DFT results

When WNb (space group R-3m, rhombohedral) is calculated with r2SCAN, the V/N is 17.3 Å3/atom.